First-principles data

monoclinic SrTa3O4 (P21/m) was studied in r2SCAN, where its volume equals 15.1 Å³ per atom.